With HSE06, we obtain for an O vacancy near the interface of the (001) face of monoclinic HfO2 on amorphous SiO2 (1.5 Å into the monoclinic HfO2 from interface 1, at a site bonded to 3 Hf) (remark: one site in one model; this method missed its lab check) a (+1/0) charge transition level above the a-SiO2 VBM of 4.53 eV, a trap level (+1/0) below E_C of a-SiO2 of 2.94 eV, a defect level (0/-1) measured from the valence band edge of monoclinic HfO2 of 5.43 eV, a thermodynamic transition level (0/-1) below the monoclinic HfO2 CBM of 0.25 eV, a (0/-1) charge transition level above the a-SiO2 VBM of 5.98 eV and a trap level (0/-1) below E_C of a-SiO2 of 1.49 eV.

With HSE06, we obtain for an O vacancy near the interface of SiO2 on Si(001) (model 2) (2.5 Å into the amorphous SiO2 from interface 1, at a site bonded to 2 Si) (remark: one site in one model; one charge is only metastable; this method missed its lab check) a (+2/0) charge transition level above the a-SiO2 VBM of 2.51 eV, a trap level (+2/0) below E_C of a-SiO2 of 4.96 eV, a (+1/0) charge transition level above the Si VBM of -2.08 eV, an energy from the +1/0 defect level up to the conduction band minimum of silicon of 3.21 eV, a (+1/0) charge transition level above the a-SiO2 VBM of 1.69 eV and a trap level (+1/0) below E_C of a-SiO2 of 5.79 eV.

With HSE06, we obtain for a Si vacancy near the interface of SiO2 on the polar faces of 4H-SiC (model 4) (3.8 Å into the 4H-SiC from interface 2, the C face, (000-1), of 4H-SiC against SiO2, at a site bonded to 4 C) (remark: one site in one model; this method missed its lab check) a (-2/-3) charge transition level above the a-SiO2 VBM of 5.30 eV and a trap level (-2/-3) below E_C of a-SiO2 of 2.17 eV.

Calculations on hydrogen interstitial near the interface between orthorhombic Hf0.5Zr0.5O2(100) and amorphous SiO2 (4.0 Å into the orthorhombic Hf0.5Zr0.5O2 from interface 2, bonded to 1 O at charge +1, bonded to 2 Hf + 1 Zr at charge -1) with HSE06 (remark: one site in one model; a metastable level; the H stays a proton, with its electrons on the stack's own atoms; this method missed its lab check) yield a (0/-1) charge transition level above the a-SiO2 VBM of 3.34 eV and a trap level (0/-1) below E_C of a-SiO2 of 4.13 eV.